Computed values

formula & space group & system & functional & remark & result \\
\hline
AuCaSn & Imm2, no. 44 & r2SCAN-optimized geometry with lattice parameters a < b < c & r²SCAN + Boltzmann transport with a constant mean free path & this method missed its lab check; a component's sign depends on the scattering that is assumed; the bands' parts of the mean Hall coefficient nearly cancel, so unequal scattering could change even its sign; so anisotropic that a polycrystal's value can lie far from the mean & ordinary Hall coefficient R$_0$ at 295 K in a weak field parallel to a (negative for electron-like carriers) -5.54 ×10⁻¹⁰ m³/C; low-field Hall coefficient R$_0$ for H ∥ b at T = 295 K 16.0 ×10⁻¹⁰ m³/C; weak-field ordinary Hall constant at 295 K for a c-axis field (positive if hole-like) -9.00 ×10⁻¹⁰ m³/C; direction-averaged ordinary low-field Hall coefficient R$_H$ at 295 K (negative for electrons) 0.483 ×10⁻¹⁰ m³/C \\
Ga$_{12}$PtY$_4$ & Im$\bar{3}$m, no. 229 & r2SCAN-relaxed structure & r²SCAN + spin-orbit coupling + Boltzmann transport with a constant mean free path & the same calculation in r2SCAN missed its lab check & ordinary R$_H$ at 295 K (low-field limit, negative if electron-like) 2.79 ×10⁻¹⁰ m³/C \\